{"compound": "calcium disilicide (CaSi2)", "space_group": "R-3m, No. 166", "system": "Ca_Si–V_Si defect complex", "method": "RPBE", "remark": "the same calculation in r2SCAN missed its lab check on diffusion in compounds; a lower path may exist", "migration barrier perpendicular to the c axis [eV]": 2.38, "Q⊥c (formation plus migration), stoichiometric crystal at 300 °C [eV]": 4.83}